DFT results

Al$_5$Ir$_4$Ti [P4/mmm], (110) facet, 6.2 Å thick by DFT-r2SCAN => mean distance to the nearest neighbour 2.557 Å, distance between the film's outermost nuclei 4.480 Å, shortest distance between two atoms 2.490 Å
YRhIn [P-62m], (10-10) surface, 19.2 Å film by DFT-r2SCAN => mean distance to the nearest neighbour 2.813 Å, distance between the film's outermost nuclei 17.71 Å, shortest distance between two atoms 2.722 Å